GFN1-xTB (tight binding) run on W3MoS8 in Pmm2, biaxially strained by -2.4% in the (010) plane finished: strain energy = 14.52 meV atom⁻¹, average of the two in-plane principal stresses (tension taken as positive) = -5.906 GPa